Simulation summary

[DFT (r2SCAN)] Si on an Al site at the Al-terminated θ-CuAl₂(001)/Ta-terminated WC-type TaN(0001) coincidence interface, solute coverage 1 atom per 1.08 nm², 3:15 coincidence cell, 15° rotation, TaN strained 0.1% and -3.7% (remark: not checked against measurements; an idealized interface, with no sites tried inside the TaN): segregation energy from a substitutional site in bulk CuAl2 (negative if bound) (most stable site) = -0.49 eV
[DFT (r2SCAN)] Zn replacing Cu at the (211) twin in θ CuAl₂, Cu substitutional site, 3.1 Å off the boundary plane, 1 solute/0.74 nm² (remark: not checked against measurements): segregation energy from a substitutional site in bulk CuAl2 (negative if bound) = 0.18 eV
[RPBE] Mo-for-Cu substitution at the coincidence-site-lattice interface of θ-CuAl₂(001) (Al-terminated) and α-quartz SiO₂(0001) (O-terminated), solute coverage 1 atom per 1.08 nm², 3:5 coincidence cell, 15° rotation, SiO₂ strained 3.5% and -0.4% (remark: not checked against measurements; an idealized interface, with no sites tried inside the SiO2; the partner has distorted): segregation energy from a substitutional site in bulk CuAl2 (negative if bound) (most stable site) = -1.01 eV